- MgO, N<sub>O</sub>–N<sub>O</sub> pair, charge -1, spin 1/2, about D2h symmetry, nucleus: Mg with 5 O at 2.11 to 2.13 Å and 1 N at 2.12 Å, 2.12 Å from the atom with the most spin, mean of 4 alike: r²SCAN on HSE06 geometries C<sub>Q</sub>(²⁵Mg) -4.17 MHz, integrated spin magnetization in the atom's Voronoi volume 0.014 electrons